Computed values

Crystal & Space group & Method & Result \\
\hline
monoclinic C₅H₅ClCuN₃O₂ & P2₁/c & r2SCAN+rVV10 & absolute value of eQV_zz/h at the chlorine nucleus 11.2 MHz; Cl NQR frequency ν_NQR (highest line) 6.29 MHz \\
monoclinic CaLaCoNbO₆ & Pc & r2SCAN+U & average volume of calcium atoms by Bader partitioning 11.8 Å³; average volume of lanthanum atoms by Bader partitioning 17.5 Å³; average volume of cobalt atoms by Bader partitioning 9.0 Å³; average volume of niobium atoms by Bader partitioning 8.7 Å³; average volume of oxygen atoms by Bader partitioning 12.9 Å³ \\
tetragonal MgCdMnCl₆ & P4₂nm & r2SCAN+U & calculated min. direct gap 3.91 eV \\
tetragonal NiPdAl & P4/nmm & r2SCAN & volume per atom 13.2 Å³ per atom \\
LaRhIn2 & Cmcm & r2SCAN & CIELAB lightness 77; CIELAB a* 0.00; CIELAB b* 0.00; C*_ab 0.00 \\
orthorhombic Rb₂PuCl₅ & Pnma & r2SCAN+U & opposite-spin valence band edge below the VBM 1.46 eV; onset of opposite-spin states above the bottom of the conduction band 1.64 eV \\
WFe4Al5 & P4/mmm & r2SCAN & ε_2^inter(3 eV) 17; ε_2^inter(5 eV) 12 \\
orthorhombic Ba₃TaP₃O & Pnma & r2SCAN+rVV10 & 2p orbital population per O atom (occupied states) 4.9; O 2p-band center vs. VBM (occupied states) -4.51 eV \\